Computed values

formula & space group & system & method & result \\
\hline
GdCuIn & #189 & - & SevenNet-l3i5 (machine-learned potential) & Voigt–Reuss–Hill shear modulus 18.27 GPa; Hill Young's modulus E_H 50.47 GPa; c11 101.6 GPa; c12 51.91 GPa; c13 67.53 GPa; c33 70.38 GPa \\
Xe & #229 & - & DFT-LDA & energy relative to hcp 12.13 meV per atom \\
SnPd2Te3Se3 & P3m1 & - & MACE-MPA-0 (machine-learned potential) & Voigt–Reuss–Hill shear modulus 13.85 GPa; Hill Young's modulus E_H 36.06 GPa; c11 81.25 GPa; c12 34.39 GPa; c13 19.81 GPa; c33 23.92 GPa \\
SrSbO3 & #12 & on the lattice of SrBiO3 & DFT (PBEsol) & median energy of optical transitions 4.680 eV \\